{"formula": "K2Fe(SeO4)2·2H2O", "sg": "P-1", "xc": "r²SCAN+U shifted to the HSE06 gap", "refractive index at 589 nm (at 15° from c)": 1.65, "refractive index at 589 nm (at 35° from b)": 1.69, "refractive index at 589 nm (at 38° from a)": 1.70}
{"formula": "Hf2TaFe3", "sg": "P4/mmm, no. 123", "xc": "r2SCAN", "bulk modulus [GPa]": 176}